crystal & space group & theory & result \\
\hline
Tl3AsS3 & R3m & r2SCAN+rVV10 & rate of change of the band gap with pressure -175 meV/GPa; computed dE_g/d ln V 4.54 eV; computed dE_g^dir/d ln V 4.54 eV; bulk modulus −V(∂P/∂V) 25.9 GPa \\
Y$_{3}$RhIn$_{3}$Sn$_{2}$ & P-62m & r²SCAN & elastic constant C$_{11}$ 132 GPa; elastic constant C$_{12}$ 49.1 GPa; elastic constant C$_{13}$ 50.0 GPa; elastic constant C$_{33}$ 139 GPa; elastic constant C$_{44}$ 62.5 GPa \\
Pt$_{9}$Zn$_{2}$Sb & P4/mmm & r²SCAN & unscreened free-carrier plasma energy ħω_p 3.80 eV; minimum unscreened ħω_p over polarizations 2.82 eV; first (lowest) plasmon energy 22.96 eV; fraction of incident sunlight absorbed by an opaque specimen 38 %; luminous transmittance of a 10 nm thick film 12 %; spectral extent of optical hyperbolicity 0.00 eV \\
Li2CoGeO4 & Pc & r2SCAN+U & abs(C$_{Q}$) for Ge 3.59 MHz; highest zero-field quadrupole resonance frequency of the Ge nuclei 0.547 MHz \\
YCuSnSe3 & P21/m & r²SCAN & V/N 24.6 A^3/atom \\
W$_{5}$Cr & Cmmm & r²SCAN & number of electrons in occupied 5d states per W atom 4.9; normalized first moment of the occupied W 5d projected density of states about E$_{F}$ -3.19 eV; number of electrons in occupied 3d states per Cr atom 5.2; normalized first moment of the occupied Cr 3d projected density of states about E$_{F}$ -2.20 eV \\
C$_{13}$H$_{8}$BrNOS & P2$_{1}$ & r2SCAN+rVV10 & electron effective mass m* 34.00 m0 \\
TiPtIn & P-62m & r²SCAN & number of electrons in occupied 5p states per In atom 2.5; normalized first moment of the occupied In 5p projected density of states about E$_{F}$ -3.48 eV \\